Relaxed structures from a DFT study of N on P's site at the coherent twin boundary on (111) in BP (F-43m); a rotation twin

They can include metastable forms, forms that only their symmetry keeps from distorting, and reference structures, such as a clean host or a free molecule. Many lattices were held, and may come from another functional. Learned potentials proposed many of the starting structures, and made any amorphous part.

A periodic cell with the fault and a point defect at one site (168 B, 1 N and 167 P atoms), relaxed in r2SCAN:
336
Lattice="9.6139 -5.5506 0 0 11.1011 0 0 0 36.678" pbc="T T T"
P 6.41 0.001 1.948
P 3.205 5.551 1.948
P 4.812 -2.777 1.955
P 8.014 -2.775 1.953
P 0.001 0.001 1.952
P 3.204 0 1.953
P 1.601 2.775 1.953
P 4.804 2.774 1.954
P 8.012 2.778 1.953
P 0.001 5.556 1.954
P 6.412 5.55 1.953
P 1.603 8.328 1.953
B 6.417 -3.703 2.614
B 1.601 -0.923 2.609
B 4.809 -0.925 2.603
B 8.012 -0.923 2.603
B 0.001 1.849 2.609
B 3.199 1.847 2.614
B 6.409 1.85 2.603
B 1.603 4.627 2.603
B 4.807 4.626 2.603
B 8.014 4.627 2.609
B 0.001 7.409 2.614
B 3.206 7.401 2.603
P 6.42 -3.706 4.584
P 1.6 -0.923 4.575
P 4.809 -0.926 4.564
P 8.013 -0.922 4.564
P 0.001 1.848 4.575
P 3.195 1.845 4.584
P 6.408 1.85 4.564
P 1.602 4.628 4.564
P 4.806 4.625 4.564
P 8.015 4.628 4.575
P 0.001 7.414 4.584
P 3.207 7.401 4.564
B 3.207 -1.85 5.215
B 6.413 -1.85 5.22
B 4.806 0.924 5.22
B 8.011 0.928 5.22
B 0.001 3.703 5.215
B 3.203 3.701 5.22
B 6.409 3.7 5.215
B 1.604 6.479 5.22
B 4.809 6.474 5.22
B 8.032 -4.636 5.252
B 1.584 0.915 5.252
B 0.001 9.274 5.252
P 8.03 -4.635 7.236
P 3.207 -1.851 7.171
P 6.412 -1.849 7.178
P 1.585 0.915 7.236
P 4.807 0.923 7.178
P 8.011 0.927 7.178
P 0 3.703 7.171
P 3.203 3.701 7.178
P 6.408 3.7 7.171
P 1.604 6.478 7.178
P 4.808 6.474 7.178
P 0.001 9.273 7.236
B 4.81 -2.776 7.827
B 8.016 -2.771 7.83
B 3.207 -0.005 7.829
B 6.41 0.001 7.828
B 1.599 2.78 7.829
B 4.805 2.774 7.827
B 8.007 2.777 7.829
B 6.408 5.546 7.83
B 0.001 5.554 7.827
B 3.205 5.551 7.828
B 1.608 8.328 7.829
B 0.001 0.001 8.081
P 4.818 -2.781 9.809
P 8.057 -2.817 9.803
N 0.001 0.001 9.822
P 3.145 -0.018 9.803
P 6.409 0.001 9.806
P 1.557 2.733 9.803
P 4.797 2.77 9.809
P 8.026 2.837 9.803
P 6.469 5.533 9.803
P 0 5.563 9.809
P 3.205 5.551 9.806
P 1.588 8.387 9.803
B 8.222 -4.746 10.389
B 1.392 0.804 10.388
B 0 9.494 10.388
B 3.214 -1.855 10.465
B 6.433 -1.877 10.465
B 4.771 0.919 10.465
B 8.023 0.96 10.465
B 0 3.711 10.465
B 3.181 3.673 10.465
B 6.401 3.695 10.465
B 1.591 6.51 10.465
B 4.842 6.469 10.465
P 8.052 -4.649 12.385
P 6.416 -1.855 12.417
P 3.204 -1.85 12.422
P 1.562 0.902 12.385
P 4.799 0.922 12.417
P 8.012 0.934 12.416
P 0 3.7 12.422
P 3.198 3.696 12.417
P 6.41 3.701 12.422
P 1.602 6.484 12.416
P 4.814 6.472 12.417
P 0 9.298 12.385
B 6.429 -3.712 13.042
B 3.184 1.839 13.042
B 0 7.424 13.042
B 1.6 -0.923 13.08
B 4.808 -0.929 13.071
B 8.014 -0.922 13.071
B 0 1.847 13.08
B 6.405 1.851 13.071
B 1.6 4.629 13.071
B 4.805 4.622 13.071
B 8.014 4.627 13.08
B 3.209 7.401 13.071
P 6.421 -3.708 15.018
P 1.602 -0.925 15.038
P 4.808 -0.927 15.033
P 8.012 -0.923 15.033
P 0 1.85 15.038
P 3.192 1.843 15.018
P 6.406 1.849 15.033
P 1.601 4.628 15.033
P 4.805 4.624 15.033
P 8.012 4.626 15.038
P -0.001 7.415 15.018
P 3.207 7.4 15.033
B 4.813 -2.78 15.679
B 8.013 -2.775 15.687
B 0 0 15.693
B 3.203 -0.002 15.687
B 6.409 0 15.688
B 1.6 2.776 15.687
B 4.799 2.771 15.679
B 8.01 2.776 15.687
B 6.409 5.549 15.687
B -0.001 5.559 15.679
B 3.204 5.55 15.688
B 1.603 8.327 15.687
P 4.81 -2.778 17.646
P 4.802 2.773 17.646
P -0.001 5.555 17.646
P 8.011 -2.775 17.65
P -0.001 0 17.654
P 3.205 0 17.65
P 6.409 0 17.651
P 1.602 2.775 17.65
P 8.011 2.775 17.65
P 3.204 5.55 17.652
P 6.408 5.551 17.65
P 1.602 8.325 17.65
B 8.01 -4.625 18.307
B 3.206 -1.852 18.302
B 6.409 -1.851 18.306
B 1.602 0.925 18.307
B 4.806 0.924 18.306
B 8.011 0.925 18.306
B -0.001 3.702 18.302
B 3.203 3.7 18.306
B 6.407 3.699 18.302
B 1.602 6.476 18.306
B 4.807 6.475 18.306
B -0.001 9.25 18.307
P 8.01 -4.625 20.27
P 3.205 -1.851 20.268
P 6.408 -1.85 20.27
P 1.602 0.925 20.27
P 4.806 0.925 20.27
P 8.011 0.925 20.27
P -0.001 3.702 20.268
P 3.204 3.7 20.27
P 6.407 3.7 20.268
P 1.601 6.476 20.27
P 4.807 6.476 20.27
P -0.001 9.25 20.27
B 6.408 -3.7 20.926
B 1.602 -0.926 20.924
B 4.806 -0.925 20.925
B 8.011 -0.925 20.924
B -0.001 1.851 20.924
B 3.204 1.85 20.925
B 6.408 1.85 20.924
B 1.601 4.626 20.924
B 4.806 4.625 20.925
B 8.01 4.625 20.924
B -0.001 7.401 20.925
B 3.204 7.401 20.925
P 6.408 -3.7 22.889
P 1.602 -0.925 22.888
P 4.806 -0.925 22.889
P 8.011 -0.925 22.889
P -0.001 1.851 22.888
P 3.204 1.85 22.889
P 6.408 1.851 22.889
P 1.601 4.626 22.889
P 4.806 4.626 22.889
P 8.01 4.625 22.888
P -0.001 7.401 22.889
P 3.204 7.401 22.889
B 4.806 -2.775 23.544
B 8.011 -2.775 23.544
B -0.001 0 23.543
B 3.204 0 23.544
B 6.408 0 23.544
B 9.613 0 23.544
B 1.601 2.776 23.544
B 4.806 2.776 23.544
B 8.01 2.775 23.544
B 3.204 5.551 23.544
B 6.408 5.551 23.544
B 1.601 8.326 23.544
P 4.806 -2.775 25.507
P 8.011 -2.775 25.507
P -0.001 0 25.507
P 3.204 0 25.507
P 6.408 0 25.507
P 1.601 2.776 25.507
P 4.806 2.776 25.507
P 8.011 2.776 25.507
P -0.001 5.551 25.507
P 3.204 5.551 25.507
P 6.409 5.551 25.507
P 1.602 8.326 25.507
B 8.011 -4.625 26.163
B 3.204 -1.85 26.164
B 6.408 -1.85 26.163
B 1.601 0.926 26.163
B 4.806 0.926 26.163
B 8.011 0.925 26.163
B -0.001 3.701 26.164
B 3.204 3.701 26.163
B 6.408 3.701 26.164
B 1.601 6.476 26.163
B 4.806 6.476 26.163
B -0.001 9.251 26.163
P 8.011 -4.625 28.151
P 3.204 -1.849 28.151
P 6.408 -1.849 28.151
P 1.601 0.926 28.151
P 4.806 0.926 28.151
P 8.011 0.926 28.151
P -0.001 3.701 28.151
P 3.204 3.701 28.151
P 6.408 3.701 28.151
P 1.601 6.476 28.151
P 4.806 6.477 28.151
P -0.001 9.252 28.151
B 4.806 -2.774 28.811
B 8.011 -2.774 28.811
B -0.001 0.001 28.811
B 3.204 0.001 28.811
B 6.409 0.001 28.811
B 1.602 2.776 28.811
B 4.806 2.776 28.811
B 8.011 2.776 28.811
B -0.001 5.551 28.811
B 3.204 5.551 28.811
B 6.408 5.551 28.811
B 1.602 8.327 28.811
P 4.806 -2.774 30.772
P 8.011 -2.774 30.772
P -0.001 0.001 30.773
P 3.204 0.001 30.772
P 6.409 0.001 30.772
P 1.602 2.776 30.772
P 4.806 2.776 30.772
P 8.011 2.776 30.772
P 0 5.552 30.772
P 3.204 5.552 30.772
P 6.409 5.552 30.772
P 1.602 8.327 30.772
B 6.409 -3.699 31.427
B 1.602 -0.924 31.428
B 4.806 -0.924 31.427
B 8.011 -0.924 31.427
B 0 1.852 31.428
B 3.204 1.851 31.427
B 6.409 1.851 31.427
B 1.602 4.627 31.427
B 4.807 4.626 31.427
B 8.011 4.627 31.428
B 0 7.402 31.427
B 3.204 7.402 31.427
P 6.409 -3.699 33.391
P 1.602 -0.924 33.392
P 4.807 -0.924 33.391
P 8.012 -0.924 33.392
P 0 1.852 33.392
P 3.204 1.851 33.391
P 6.409 1.851 33.392
P 1.602 4.627 33.392
P 4.807 4.626 33.391
P 8.011 4.627 33.392
P 0 7.402 33.391
P 3.205 7.402 33.391
B 8.012 -4.624 34.047
B 3.205 -1.849 34.048
B 6.41 -1.849 34.046
B 1.602 0.926 34.046
B 4.807 0.926 34.046
B 8.012 0.927 34.046
B 0 3.702 34.048
B 3.204 3.701 34.046
B 6.409 3.701 34.048
B 1.602 6.477 34.046
B 4.807 6.477 34.046
B 0 9.252 34.046
P 8.012 -4.624 36.01
P 3.206 -1.85 36.013
P 6.41 -1.85 36.01
P 1.602 0.926 36.01
P 4.806 0.926 36.01
P 8.012 0.927 36.01
P 0 3.702 36.013
P 3.204 3.701 36.01
P 6.409 3.701 36.013
P 1.603 6.478 36.01
P 4.808 6.476 36.01
P 0 9.252 36.01
B 4.81 -2.776 36.667
B 8.013 -2.775 36.666
B 0 0.001 36.666
B 3.204 0.001 36.667
B 6.41 0.001 36.663
B 1.602 2.776 36.666
B 4.805 2.775 36.667
B 8.012 2.777 36.666
B 0.001 5.555 36.667
B 3.205 5.552 36.663
B 6.41 5.552 36.666
B 1.603 8.328 36.666

A periodic cell with the fault and a point defect at one site (168 B, 1 N and 167 P atoms), relaxed in r2SCAN:
336
Lattice="9.6139 -5.5506 0 0 11.1011 0 0 0 36.678" pbc="T T T"
B 8.019 -2.777 -0.002
B 4.801 2.774 -0.002
B 1.603 8.336 -0.002
P 4.808 -2.773 1.949
P 6.41 0.002 1.948
P 8.012 2.778 1.949
P 0.002 5.553 1.949
P 3.205 5.553 1.949
P 6.41 5.552 1.948
P 8.022 -2.779 1.968
P 0.004 0.005 1.957
P 3.202 0.004 1.957
P 1.603 2.774 1.957
P 4.798 2.772 1.968
P 1.603 8.34 1.968
B 6.411 -3.699 2.604
B 1.603 -0.899 2.633
B 4.806 -0.922 2.602
B 8.013 -0.922 2.604
B 0.021 1.841 2.633
B 3.185 1.841 2.633
B 6.41 1.852 2.603
B 1.603 4.626 2.602
B 4.807 4.628 2.604
B 8.014 4.629 2.602
B 0.001 7.404 2.604
B 3.206 7.404 2.604
P 6.408 -3.697 4.562
P 1.603 -0.899 4.618
P 4.803 -0.92 4.561
P 8.011 -0.922 4.562
P 0.021 1.841 4.618
P 3.185 1.841 4.618
P 6.412 1.854 4.562
P 1.603 4.622 4.561
P 4.81 4.628 4.562
P 8.017 4.63 4.561
P 0.002 7.401 4.562
P 3.205 7.401 4.562
B 8.011 -4.618 5.212
B 6.405 -1.845 5.21
B 9.61 -1.85 5.212
B 4.809 0.933 5.212
B 8.013 0.927 5.213
B 3.211 3.701 5.212
B 6.416 3.705 5.21
B 1.603 6.472 5.21
B 4.808 6.478 5.213
B 0.005 9.25 5.212
B 3.201 9.249 5.212
B 1.603 0.927 5.468
P 8.071 -4.609 7.16
P 3.163 -1.805 7.159
P 6.4 -1.842 7.165
N 1.603 0.927 7.175
P 4.749 0.942 7.159
P 8.013 0.927 7.169
P 0.017 3.644 7.16
P 3.189 3.644 7.16
P 6.42 3.708 7.166
P 1.603 6.466 7.166
P 4.808 6.477 7.169
P 0.044 9.296 7.16
B 0.209 0.122 7.738
B 2.997 0.122 7.738
B 1.603 2.536 7.739
B 8.003 -2.769 7.814
B 4.785 -2.744 7.823
B 6.373 0.007 7.823
B 4.816 2.782 7.814
B 8.036 2.807 7.823
B 0.015 5.518 7.823
B 3.191 5.518 7.823
B 6.447 5.557 7.823
B 1.604 8.317 7.814
P 4.801 -2.767 9.801
P 8.007 -2.772 9.796
P 0.038 0.022 9.764
P 3.169 0.022 9.764
P 6.4 0.003 9.801
P 1.603 2.734 9.764
P 4.812 2.779 9.796
P 8.019 2.784 9.801
P 0.003 5.542 9.802
P 3.202 5.543 9.801
P 6.419 5.554 9.801
P 1.603 8.322 9.796
B 8.027 -4.623 10.442
B 3.197 -1.837 10.442
B 4.792 0.928 10.442
B 0.007 3.687 10.442
B 3.199 3.688 10.442
B 0.01 9.264 10.442
B 6.406 -1.847 10.459
B 1.603 0.926 10.488
B 8.012 0.926 10.454
B 6.414 3.704 10.459
B 1.603 6.472 10.46
B 4.808 6.477 10.454
P 8.02 -4.627 12.409
P 3.202 -1.842 12.409
P 6.409 -1.85 12.416
P 1.603 0.926 12.434
P 4.799 0.924 12.409
P 8.012 0.926 12.413
P 0.006 3.694 12.409
P 3.2 3.694 12.409
P 6.41 3.701 12.416
P 1.603 6.476 12.416
P 4.807 6.476 12.413
P 0.003 9.259 12.409
B 6.413 -3.702 13.065
B 1.603 -0.924 13.077
B 4.806 -0.924 13.068
B 8.015 -0.927 13.065
B 0.001 1.85 13.077
B 3.204 1.85 13.077
B 6.406 1.849 13.065
B 1.603 4.624 13.068
B 4.804 4.624 13.065
B 8.013 4.626 13.068
B 0 7.405 13.065
B 3.205 7.405 13.065
P 6.411 -3.702 15.03
P 4.806 -0.925 15.032
P 8.013 -0.927 15.031
P -0.001 1.85 15.038
P 6.408 1.849 15.03
P 3.206 1.85 15.038
P 1.602 4.624 15.032
P 4.805 4.624 15.031
P 8.012 4.625 15.032
P 0 7.402 15.031
P 3.205 7.402 15.031
P 1.602 10.174 15.038
B 4.808 -2.776 15.686
B 8.011 -2.776 15.689
B 3.205 -0.001 15.691
B 6.409 -0.001 15.686
B 1.602 2.775 15.691
B 4.807 2.775 15.689
B 8.011 2.774 15.686
B 6.409 5.549 15.686
B 0 5.55 15.686
B 3.204 5.551 15.686
B 1.602 8.325 15.689
B 0 11.1 15.691
P 8.011 -2.776 17.653
P 3.205 -0.002 17.654
P 6.409 -0.002 17.651
P 1.602 2.774 17.654
P 4.807 2.774 17.653
P 8.011 2.774 17.651
P 0 5.55 17.651
P 3.204 5.55 17.651
P 6.409 5.549 17.651
P 1.602 8.324 17.653
P 4.807 8.324 17.651
P 0 11.099 17.654
B 6.409 -1.852 18.308
B 1.602 0.924 18.309
B 4.807 0.924 18.308
B 8.011 0.923 18.307
B -0.001 3.699 18.308
B 3.205 3.699 18.308
B 6.409 3.699 18.308
B 1.602 6.474 18.308
B 4.807 6.474 18.307
B 8.011 6.474 18.308
B -0.001 9.249 18.308
B 3.205 9.249 18.308
P 6.408 -1.852 20.272
P 1.602 0.924 20.272
P 4.807 0.924 20.272
P 8.011 0.923 20.272
P -0.001 3.699 20.272
P 3.204 3.699 20.272
P 6.409 3.699 20.272
P 1.602 6.474 20.272
P 4.806 6.474 20.272
P 8.011 6.474 20.272
P -0.001 9.249 20.272
P 3.204 9.249 20.272
B 4.806 -0.927 20.927
B 8.011 -0.927 20.927
B -0.001 1.849 20.927
B 3.204 1.849 20.927
B 6.409 1.849 20.927
B 1.602 4.624 20.927
B 4.806 4.624 20.927
B 8.011 4.624 20.927
B -0.001 7.399 20.927
B 3.204 7.399 20.927
B 6.408 7.399 20.927
B 1.602 10.174 20.927
P 9.613 -3.702 22.891
P 4.806 -0.926 22.891
P 8.011 -0.926 22.891
P 3.204 1.849 22.891
P 6.408 1.849 22.891
P 1.601 4.624 22.892
P 4.806 4.624 22.891
P 8.011 4.624 22.891
P -0.001 7.399 22.891
P 3.204 7.399 22.891
P 6.408 7.4 22.891
P 1.601 10.175 22.891
B 8.01 -2.777 23.547
B 3.204 -0.001 23.547
B 6.408 -0.001 23.547
B 9.613 -0.001 23.547
B 1.601 2.774 23.547
B 4.806 2.774 23.547
B 8.011 2.774 23.547
B 3.204 5.549 23.547
B 6.408 5.549 23.547
B 1.601 8.325 23.547
B 4.806 8.325 23.547
B -0.001 11.1 23.546
P 8.011 -2.776 25.51
P 3.204 -0.001 25.51
P 6.408 -0.001 25.51
P 9.613 -0.001 25.51
P 1.601 2.775 25.51
P 4.806 2.775 25.51
P 8.011 2.774 25.51
P 3.204 5.55 25.509
P 6.408 5.55 25.509
P 1.601 8.325 25.51
P 4.806 8.325 25.51
P -0.001 11.1 25.51
B 6.408 -1.851 26.166
B 9.613 -1.851 26.166
B 1.601 0.925 26.166
B 4.806 0.925 26.166
B 8.01 0.924 26.166
B 3.204 3.7 26.166
B 6.408 3.7 26.166
B 9.613 3.7 26.166
B 1.601 6.475 26.166
B 4.806 6.475 26.166
B 8.011 6.475 26.166
B 3.204 9.25 26.166
P 8.011 -4.625 28.153
P 3.204 -1.85 28.153
P 6.408 -1.85 28.154
P 1.601 0.925 28.154
P 4.806 0.925 28.153
P 8.011 0.925 28.154
P -0.001 3.701 28.153
P 3.204 3.701 28.153
P 6.408 3.701 28.153
P 9.613 3.7 28.154
P 1.601 6.476 28.154
P 4.806 6.476 28.154
B 4.806 -2.775 28.814
B 8.011 -2.775 28.814
B -0.001 0 28.814
B 3.204 0 28.814
B 6.408 0 28.814
B 1.602 2.776 28.814
B 4.806 2.776 28.813
B 8.011 2.776 28.814
B -0.001 5.551 28.814
B 3.204 5.551 28.814
B 6.409 5.551 28.814
B 1.602 8.326 28.814
P 4.807 -2.774 30.775
P 8.011 -2.774 30.775
P -0.001 0.001 30.775
P 3.204 0.001 30.775
P 6.409 0.001 30.775
P 1.602 2.777 30.775
P 4.806 2.776 30.775
P 8.011 2.776 30.775
P 0 5.552 30.775
P 3.204 5.552 30.775
P 6.409 5.552 30.775
P 1.602 8.327 30.775
B 6.409 -3.699 31.43
B 1.602 -0.924 31.43
B 4.807 -0.924 31.431
B 8.011 -0.924 31.43
B 0 1.851 31.43
B 3.204 1.852 31.43
B 6.409 1.852 31.43
B 1.602 4.627 31.431
B 4.806 4.627 31.43
B 8.011 4.627 31.431
B 0 7.402 31.43
B 3.204 7.402 31.43
P 6.41 -3.699 33.394
P 1.602 -0.923 33.393
P 4.808 -0.924 33.396
P 8.012 -0.924 33.394
P 0 1.852 33.393
P 3.204 1.852 33.393
P 6.408 1.852 33.394
P 1.602 4.628 33.396
P 4.806 4.627 33.394
P 8.011 4.627 33.396
P 0 7.403 33.394
P 3.205 7.403 33.394
B 8.012 -4.623 34.05
B 3.204 -1.847 34.05
B 1.602 0.927 34.048
B 4.806 0.927 34.05
B 8.012 0.927 34.048
B 0 3.702 34.05
B 3.204 3.702 34.05
B 4.807 6.478 34.048
B 0.001 9.254 34.05
B 6.412 -1.849 34.051
B 6.407 3.701 34.051
B 1.602 6.48 34.051
P 8.014 -4.624 36.014
P 6.413 -1.85 36.017
P 3.205 -1.846 36.014
P 1.603 0.927 36.011
P 4.806 0.927 36.014
P 8.012 0.927 36.011
P 0.002 3.702 36.014
P 3.204 3.702 36.014
P 6.406 3.7 36.016
P 1.603 6.482 36.017
P 4.807 6.478 36.011
P 0.001 9.255 36.014
B 4.808 -2.773 36.666
B 0.003 0.003 36.67
B 3.203 0.003 36.67
B 6.41 0.002 36.665
B 1.603 2.775 36.669
B 8.012 2.778 36.665
B 0.001 5.553 36.666
B 3.205 5.553 36.666
B 6.41 5.553 36.665

A periodic cell with the fault and a point defect at one site (168 B, 1 N and 167 P atoms), relaxed in r2SCAN:
336
Lattice="9.6139 -5.5506 0 0 11.1011 0 0 0 36.678" pbc="T T T"
P 9.613 -5.55 1.949
P 4.806 -2.775 1.95
P 8.011 -2.775 1.949
P 3.203 0 1.949
P 6.408 0 1.95
P 9.613 0.001 1.95
P 1.601 2.776 1.949
P 4.805 2.775 1.949
P 8.009 2.776 1.95
P 3.203 5.551 1.95
P 6.408 5.55 1.95
P 1.601 8.327 1.949
B 6.409 -3.701 2.605
B 9.613 -3.7 2.604
B 1.601 -0.924 2.604
B 4.805 -0.925 2.604
B 8.011 -0.926 2.605
B 6.406 1.85 2.605
B 3.203 1.85 2.604
B 9.613 1.852 2.605
B 1.601 4.626 2.604
B 4.804 4.625 2.605
B 8.011 4.626 2.604
B 3.203 7.403 2.605
P 1.601 -0.924 4.568
P 4.805 -0.925 4.568
P 8.012 -0.927 4.569
P 0 1.849 4.568
P 3.202 1.849 4.568
P 6.405 1.849 4.569
P 9.612 1.853 4.569
P 1.601 4.625 4.568
P 4.803 4.624 4.569
P 8.01 4.625 4.568
P 3.203 7.403 4.569
P 6.41 7.399 4.569
B 8.015 -4.628 5.227
B 6.408 -1.851 5.22
B 3.203 -1.846 5.227
B 1.601 0.925 5.224
B 4.801 0.923 5.227
B 8.01 0.925 5.22
B 0.002 3.697 5.227
B 3.199 3.697 5.227
B 6.407 3.7 5.221
B 9.613 3.705 5.227
B 1.601 6.476 5.22
B 4.805 6.475 5.22
P 8.018 -4.627 7.193
P 6.407 -1.851 7.18
P 3.2 -1.844 7.193
P 1.601 0.924 7.188
P 4.798 0.924 7.193
P 8.01 0.924 7.18
P 0.003 3.694 7.193
P 3.199 3.694 7.193
P 6.408 3.7 7.18
P 1.601 6.474 7.18
P 4.806 6.475 7.18
P 0.001 9.257 7.193
B 4.805 -2.775 7.835
B 8.01 -2.775 7.838
B 6.407 -0.001 7.835
B 4.807 2.775 7.838
B 8.011 2.776 7.835
B -0.001 5.549 7.835
B 3.203 5.549 7.835
B 6.41 5.55 7.835
B 1.601 8.324 7.838
B 0.017 0.01 7.866
B 3.186 0.01 7.866
B 1.601 2.754 7.866
P 4.81 -2.776 9.817
P 8.015 -2.779 9.82
P 6.41 -0.004 9.817
P 4.803 2.772 9.82
P 8.009 2.775 9.817
P 6.409 5.547 9.817
P 0.002 5.552 9.817
P 3.203 5.552 9.817
P 1.602 8.329 9.82
P 0.02 0.011 9.874
P 3.185 0.01 9.873
P 1.602 2.752 9.873
B 6.414 -1.854 10.474
B 3.211 -1.85 10.474
B 4.809 0.918 10.474
B 8.012 0.924 10.47
B 0.004 3.704 10.474
B 3.201 3.704 10.474
B 6.405 3.697 10.474
B 9.608 3.701 10.474
B 1.602 6.479 10.473
B 4.807 6.474 10.47
B 8.011 6.469 10.474
B 1.603 0.924 10.724
P 8.071 -4.641 12.421
P 6.419 -1.857 12.428
P 3.189 -1.795 12.421
N 1.604 0.924 12.426
P 4.75 0.91 12.421
P 8.013 0.924 12.424
P 0.042 3.657 12.421
P 3.165 3.657 12.421
P 6.402 3.694 12.428
P 1.603 6.485 12.428
P 4.808 6.474 12.424
P 0.018 9.307 12.421
B 1.604 -0.688 12.997
B 0.208 1.73 12.996
B 2.999 1.73 12.996
B 6.444 -3.708 13.079
B 8.034 -0.952 13.079
B 4.814 -0.93 13.076
B 6.377 1.843 13.079
B 1.604 4.631 13.075
B 4.787 4.598 13.079
B 8.007 4.621 13.076
B 0.013 7.431 13.078
B 3.194 7.431 13.079
P 6.418 -3.705 15.033
P 1.604 -0.879 14.998
P 4.808 -0.926 15.036
P 8.02 -0.93 15.032
P 0.043 1.826 14.998
P 3.165 1.825 14.998
P 6.404 1.846 15.033
P 1.604 4.624 15.036
P 4.803 4.62 15.033
P 8.015 4.625 15.036
P 0.003 7.408 15.032
P 3.206 7.407 15.032
B 4.813 -2.776 15.687
B 8.034 -2.788 15.657
B 0.005 0.001 15.695
B 3.204 0 15.695
B 6.413 -0.005 15.687
B 1.605 2.772 15.694
B 4.789 2.763 15.657
B 8.01 2.775 15.687
B 6.41 5.546 15.687
B 0.004 5.553 15.687
B 3.205 5.552 15.687
B 1.604 8.348 15.657
P 4.811 -2.777 17.649
P 8.026 -2.783 17.634
P 6.413 -0.002 17.648
P 4.797 2.767 17.634
P 8.012 2.774 17.648
P 6.41 5.548 17.648
P 0.003 5.552 17.648
P 3.207 5.552 17.648
P 1.605 8.339 17.634
P 0.003 -0.001 17.653
P 3.206 -0.001 17.653
P 1.605 2.774 17.653
B 8.015 -4.628 18.303
B 6.418 -1.855 18.295
B 3.208 -1.85 18.303
B 1.605 0.924 18.308
B 4.808 0.922 18.303
B 8.014 0.924 18.304
B 0.004 3.7 18.302
B 3.205 3.7 18.303
B 6.404 3.695 18.294
B 1.605 6.483 18.294
B 4.809 6.475 18.304
B 0.001 9.252 18.303
P 8.013 -4.626 20.266
P 3.206 -1.851 20.266
P 6.415 -1.853 20.262
P 1.604 0.924 20.27
P 4.809 0.925 20.266
P 8.013 0.925 20.268
P 0.001 3.7 20.266
P 3.207 3.7 20.266
P 6.407 3.697 20.262
P 1.604 6.48 20.262
P 4.809 6.475 20.268
P 0.002 9.25 20.266
B 6.411 -3.701 20.922
B 1.604 -0.926 20.923
B 4.81 -0.927 20.918
B 8.014 -0.926 20.922
B 0.001 1.85 20.923
B 3.206 1.85 20.923
B 6.41 1.849 20.922
B 1.604 4.627 20.918
B 4.808 4.625 20.922
B 8.011 4.624 20.918
B 0.002 7.401 20.922
B 3.206 7.401 20.922
P 6.41 -3.701 22.886
P 1.603 -0.926 22.886
P 4.809 -0.926 22.884
P 8.013 -0.926 22.886
P 0.001 1.85 22.886
P 6.41 1.85 22.886
P 3.206 1.85 22.886
P 1.603 4.626 22.884
P 4.808 4.625 22.886
P 8.012 4.625 22.884
P 0.001 7.4 22.886
P 3.206 7.4 22.886
B 4.808 -2.776 23.541
B 8.012 -2.776 23.541
B 0 -0.001 23.54
B 3.206 -0.001 23.54
B 6.41 0 23.541
B 1.603 2.776 23.54
B 4.808 2.775 23.541
B 8.012 2.775 23.541
B 0.001 5.55 23.541
B 3.205 5.55 23.541
B 6.41 5.55 23.541
B 1.603 8.325 23.542
P 4.807 -2.775 25.504
P 8.012 -2.775 25.504
P 0 0 25.503
P 3.206 0 25.503
P 6.41 0 25.504
P 1.603 2.776 25.503
P 4.808 2.776 25.504
P 8.012 2.776 25.504
P 0.001 5.551 25.504
P 3.205 5.551 25.504
P 6.41 5.551 25.504
P 1.603 8.326 25.504
B 8.012 -4.625 26.16
B 3.205 -1.85 26.16
B 6.409 -1.85 26.16
B 1.603 0.926 26.159
B 4.807 0.926 26.16
B 8.012 0.925 26.16
B 0 3.701 26.16
B 3.205 3.701 26.16
B 6.41 3.701 26.16
B 1.603 6.476 26.16
B 4.807 6.476 26.16
B 0 9.251 26.16
P 8.012 -4.624 28.148
P 3.205 -1.849 28.148
P 6.409 -1.849 28.148
P 1.602 0.926 28.147
P 4.807 0.926 28.148
P 8.012 0.926 28.148
P 0 3.701 28.148
P 3.205 3.701 28.148
P 6.409 3.701 28.148
P 1.602 6.477 28.148
P 4.807 6.477 28.148
P 0 9.252 28.148
B 4.807 -2.774 28.808
B 8.012 -2.774 28.808
B 0 0.001 28.808
B 3.205 0.001 28.808
B 6.409 0.001 28.808
B 1.602 2.777 28.808
B 4.807 2.777 28.808
B 8.012 2.777 28.808
B 0 5.552 28.808
B 3.205 5.552 28.808
B 6.409 5.552 28.808
B 1.602 8.327 28.808
P 4.807 -2.774 30.769
P 8.012 -2.774 30.769
P 0 0.002 30.769
P 3.205 0.002 30.769
P 6.409 0.002 30.769
P 1.602 2.777 30.769
P 4.807 2.777 30.769
P 8.011 2.777 30.769
P 0 5.552 30.769
P 3.205 5.552 30.769
P 6.409 5.552 30.769
P 1.602 8.328 30.769
B 6.409 -3.699 31.424
B 1.602 -0.923 31.424
B 4.807 -0.923 31.424
B 8.012 -0.924 31.424
B 0 1.852 31.425
B 3.204 1.852 31.424
B 6.409 1.852 31.424
B 1.602 4.627 31.424
B 4.807 4.627 31.424
B 8.011 4.627 31.424
B 0 7.402 31.424
B 3.205 7.403 31.424
P 6.409 -3.699 33.388
P 1.602 -0.923 33.388
P 4.807 -0.923 33.388
P 8.011 -0.924 33.388
P -0.001 1.852 33.389
P 3.204 1.852 33.389
P 6.409 1.852 33.388
P 1.602 4.627 33.388
P 4.806 4.627 33.388
P 8.011 4.627 33.388
P 0 7.402 33.388
P 3.204 7.403 33.388
B 8.011 -4.624 34.043
B 3.204 -1.848 34.043
B 6.409 -1.848 34.043
B 1.602 0.927 34.043
B 4.807 0.927 34.044
B 8.011 0.927 34.044
B 0 3.702 34.044
B 3.204 3.702 34.044
B 6.409 3.702 34.043
B 1.602 6.478 34.043
B 4.806 6.478 34.044
B -0.001 9.253 34.043
P 8.01 -4.624 36.008
P 3.204 -1.849 36.008
P 6.408 -1.849 36.008
P 9.613 -1.849 36.008
P 1.601 0.926 36.008
P 4.806 0.926 36.008
P 8.011 0.926 36.008
P 3.204 3.702 36.008
P 6.408 3.701 36.008
P 9.613 3.701 36.008
P 1.601 6.477 36.008
P 4.806 6.477 36.008
B 9.613 -5.55 36.663
B 4.806 -2.774 36.663
B 8.011 -2.774 36.663
B 3.204 0.001 36.663
B 6.409 0.001 36.663
B 1.601 2.777 36.663
B 4.806 2.776 36.663
B 8.01 2.776 36.663
B -0.001 5.552 36.663
B 3.204 5.552 36.663
B 6.408 5.551 36.663
B 1.601 8.327 36.663
